Simulation summary

| Crystal | Symmetry | Method | Result |
|---|---|---|---|
| Mo2TaNbAs6 | Cm | HSE | computed energy gap 0.00 eV |
| Ge2PN3 | P21 | LDA | computed energy gap 0.71 eV |
| AlNi2Ba2 | Immm | r²SCAN | atomic volume 26.5 Å³/atom |
| CoMoNb6 | Pmmm | r²SCAN | density of states within about 0.2 eV of the Fermi energy 0.721 states/eV per atom |